Calculations on a Si atom (bonded to 1 H at 1.78 Å and 4 C at 1.90 to 1.95 Å; bonded to the added H; 6.8 Å into the 4H-SiC from the interface) at interstitial H (charge -1; 6.8 Å into the 4H-SiC from the interface) in a stack of (11-20) 4H-SiC with a nitrided SiO2 dielectric with HSE06 ΔSCF (remark: atoms' shifts narrowly missed their lab check; one small model of the interface; the frozen core made Si's shifts 12% too large in test molecules) yield a Si 2p binding energy minus its average over interior sites of the 4H-SiC without the defect of -0.55 eV.